Simulation summary

| Compound | Space group | Case | Method | Remark | Result |
|---|---|---|---|---|---|
| Y2Sc3AlN6 | Pm | neutral Y-on-Sc antisite (site 1 of 3), 24-atom cell | HSE03 | - | computed width of the largest electronic gap close to EF 0.905 eV; computed energy separation between the highest filled and lowest empty states 0.905 eV |
| Ru3Pd4 | C2/m | - | DFT (LDA) | - | DOS near EF (about ±0.4 eV) 1.235 states/eV per atom |
| SnAu2InBi | P3m1 | - | vdW-DF3-opt2 | - | DOS near EF (about ±0.4 eV) 0.424 states/eV per atom |
| CaPt2ZnSi | P4/nmm | neutral Ca vacancy, 30-atom cell | DFT-PBEsol | - | DOS near EF (about ±0.4 eV) 0.434 states/eV per atom |
| KIrS2 | No. 166 | - | r2SCAN+D3(BJ) | - | computed smallest valence-to-conduction band gap at the same k-point 1.679 eV |
| Hf2In5 | P4/mbm | (100) surface, 10.2 Å film | DFT-r2SCAN | - | surface energy σ 1.24 J/m² |
| Ti2TaAl9 | No. 2 | silicon incorporated on the aluminum sublattice (site 3 of 4), sublattice concentration 1/18 | DFT-PBEsol | - | DOS near EF (about ±0.4 eV) 0.314 states/eV per atom |
| Sc2AuAl3(10-10) slab | No. 194 | 13.9 Å thick layer | DFT-HSE06 | - | work function Φ 3.57 eV |
| ScAgZn2(110) slab | No. 225 | 4.5 Å thick layer | DFT-PBEsol | - | computed electronic band gap 0.00 eV |
| Ba2SrPd4Bi3 | No. 21 | - | DFT-PBEsol | - | DOS near EF (about ±0.4 eV) 0.489 states/eV per atom |
| ScSiSe3 | No. 148 | - | rVV10 | doubtful | hole effective mass (harmonic mean over directions) 2.342 m₀ |
| Co3NiSe8 | C2/m | - | r2SCAN+rVV10 | - | enthalpy of formation -0.33 eV atom⁻¹ |
| La2CrO6(001) slab | No. 15 | 4.0 Å thick layer | DFT-HSE06 | - | surface energy σ 0.66 J/m² |
| LaCu2Al3 | P6/mmm | Ag substituting for Cu, 1 in 18 | r2SCAN+rVV10 | - | substitutional energy 0.30 eV |
| Cu2SnGeO6 | Pmm2 | - | PBEsol+SOC | - | DOS near EF (about ±0.4 eV) 0.399 states/eV per atom |
| LiPrGe(10-10) slab | No. 189 | 6.2 Å thick layer | DFT-r2SCAN | doubtful: the cell isn't fully relaxed | surface energy σ 1.14 J/m² |
| NiGeO3(0001) slab | No. 148 | 9.1 Å thick layer | DFT-r2SCAN | - | surface energy σ 1.01 J/m² |
| Be2Zn4SeTe5 | No. 8 | neutral antisite selenium on the tellurium sublattice (site 2 of 5), 36-atom supercell, referenced to the pure elements | DFT (LDA) | doubtful: it includes the strain energy of another functional's geometry | ΔEf -0.44 eV |
| Sc2SiS | - | film with its surfaces parallel to the (11-20) planes, t_film ≈ 7 Å, surface ∥ parent {110}_cubic | HSEsol+SOC | - | computed electronic band gap 0.00 eV |
| SnSi3 | No. 156 | germanium incorporated on the tin sublattice (site 2 of 2), sublattice concentration 1/8 | TM | - | DOS near EF (about ±0.4 eV) 0.084 states/eV per atom |
| Y2HfPt3Si4 | No. 115 | nickel incorporated on the platinum sublattice (8-fold site), sublattice concentration 1/9 | DFT-HSE06 | - | DOS near EF (about ±0.4 eV) 0.268 states/eV per atom |
| Li3TbBi2 | P-3m1 | - | HSE12 | - | computed electronic band gap 0.00 eV |
| Cs2SiH6 | No. 164 | - | PET-MAD-S 1.6 (machine-learned potential) | doubtful: it relaxed to a cell whose proportions differ from the given one's by over 8% | G_VRH 11.52 GPa; polycrystalline Young's modulus (Hill) 28.10 GPa; elastic stiffness coefficient c11 44.03 GPa; elastic stiffness coefficient c12 12.06 GPa; elastic stiffness coefficient c13 7.33 GPa; elastic stiffness coefficient c33 20.51 GPa |
| BaIn2Ga(010) slab | No. 38 | 10.1 Å thick layer | r2SCAN+SOC | - | computed electronic band gap 0.00 eV |